Computed values

amorphous InGaZnO4 quenched at 3 K/ps, Ga atom (bonded to 5 O; 3.67 Å from the defect) at interstitial H (charge +1; as a hydroxyl; nearest metals Ga at 2.3 Å, Ga at 2.7 Å, In at 2.8 Å, Zn at 2.9 Å and In at 3.0 Å) by r2SCAN (remark: not checked against measurements; a learned potential made the glass; includes a lasting rearrangement of the glass; without the cell's charged background, about 0.2 eV higher per unit of positive charge; with the core hole its sign may differ) => Ga 1s binding energy shift in the initial-state approximation, relative to the Ga mean in the pristine film 0.20 eV, initial-state Ga 1s core-level binding energy shift relative to the same atom in the defect-free structure -0.06 eV
amorphous multicomponent oxide with In, Ga and Zn cations in a mole ratio of 1:4:1, Ga atom (bonded to 5 O; to 6 O without the defect; 2.52 Å from the defect) at interstitial H (charge +1; as a hydroxyl; nearest metals Ga at 2.5 Å, Ga at 2.5 Å, Ga at 2.7 Å, Ga at 2.7 Å and Ga at 2.8 Å) by r2SCAN (remark: not checked against measurements; a learned potential made the glass; without the cell's charged background, about 0.2 eV higher per unit of positive charge; with the core hole its sign may differ) => Ga 1s binding energy shift in the initial-state approximation, relative to the Ga mean in the pristine film 0.07 eV, initial-state Ga 1s core-level binding energy shift relative to the same atom in the defect-free structure 0.30 eV